At the DFT (PBE) level, BaSrHf2O6 (P4/mmm, #123) (ordered, space group P4/mmm, 67% unlike pairs) shows a unit-cell parameter a of 4.166 Å, a c-axis lattice parameter of 8.329 Å, a mass density of 7.787 g/cc and an average distance from each atom to its closest neighbor of 2.254 Å.

According to DFT-LDA, orthorhombic EuZnSiSe$_4$ (Ama2) (+1% biaxial strain in the (010) plane) has a unit-cell parameter a of 10.53 Å, a b-axis length of 6.072 Å, a c-axis lattice parameter of 10.48 Å, a mass density of 5.560 g/cc, an average distance from each atom to its closest neighbor of 2.423 Å and a shortest bond length from Si to its first coordination sphere of 2.291 Å.